Computed values

Compound & Symmetry & Functional & Remark & Result \\
\hline
cubic perovskite MgCsCl$_{3}$ & Pm$\bar{3}$m & BLYP & without LO-TO splitting & top optical phonon 180 cm⁻¹ \\
trigonal GeSb$_{4}$Se$_{7}$ & P$\bar{3}$m1 & optPBE-vdW & - & energy of formation -0.27 eV per atom \\